[r²SCAN+rVV10] Y4BiSb2Se (P2/m): imaginary dielectric function ε2 (interband only) at 0.5 eV = 2.3, imaginary dielectric function ε2 (interband only) at 0.75 eV = 0.85, imaginary dielectric function ε2 (interband only) at 1 eV = 2.1, imaginary dielectric function ε2 (interband only) at 1.25 eV = 4.6, imaginary dielectric function ε2 (interband only) at 1.5 eV = 6.2, imaginary dielectric function ε2 (interband only) at 2 eV = 8.5
[r2SCAN meta-GGA] AuRh₅Zr₆ (#71): imaginary dielectric function ε2 (interband only) at 0.5 eV = 125, imaginary dielectric function ε2 (interband only) at 0.75 eV = 50, imaginary dielectric function ε2 (interband only) at 1 eV = 31, imaginary dielectric function ε2 (interband only) at 1.25 eV = 23, imaginary dielectric function ε2 (interband only) at 1.5 eV = 16, imaginary dielectric function ε2 (interband only) at 2 eV = 8.8
[r2SCAN meta-GGA] Ga₅RhNi₄ (#123): imaginary dielectric function ε2 (interband only) at 0.5 eV = 56, imaginary dielectric function ε2 (interband only) at 0.75 eV = 18, imaginary dielectric function ε2 (interband only) at 1 eV = 18, imaginary dielectric function ε2 (interband only) at 1.25 eV = 12, imaginary dielectric function ε2 (interband only) at 1.5 eV = 8.5, imaginary dielectric function ε2 (interband only) at 2 eV = 11
[r2SCAN meta-GGA] InNi₂Sm₂ (#65): imaginary dielectric function ε2 (interband only) at 3 eV = 12, imaginary dielectric function ε2 (interband only) at 5 eV = 6.2
[r2SCAN meta-GGA] Pd8Ga2B (C2/m): imaginary dielectric function ε2 (interband only) at 3 eV = 9.9, imaginary dielectric function ε2 (interband only) at 5 eV = 6.4
[r2SCAN meta-GGA] V2Al5Ge5 (Cmcm): imaginary dielectric function ε2 (interband only) at 3 eV = 25, imaginary dielectric function ε2 (interband only) at 5 eV = 13
[r2SCAN meta-GGA] Pt₇InGe₂Bi₂ (#139): imaginary dielectric function ε2 (interband only) at 3 eV = 12, imaginary dielectric function ε2 (interband only) at 5 eV = 5.9
[r2SCAN meta-GGA] Co₄Ti₄Ge₇ (#139): imaginary dielectric function ε2 (interband only) at 3 eV = 13, imaginary dielectric function ε2 (interband only) at 5 eV = 14